Computed values

formula	space group	case	functional	remark	result
tetragonal La2SnGe2	P4/mbm, #127	neutral lanthanum-on-tin antisite, supercell size: 30 atoms, reference: pure elements	HSE06	doubtful: it includes the strain energy of another functional's geometry	energy of formation 0.13 eV
monoclinic Fe4CoPt	P2/m, #10	-	r2SCAN	-	net magnetic moment μ 2.35 μ_B/atom
CsPdTe	C2/m	neutral Pd vacancy, 36-atom cell, from the pure elements	PBEsol	-	energy of formation 0.57 eV
rhombohedral KInSbH	R3m, #160	neutral vacancy on the antimony sublattice, supercell size: 52 atoms, reference: pure elements	r²SCAN+D4	doubtful: it includes the strain energy of another functional's geometry	energy of formation 2.50 eV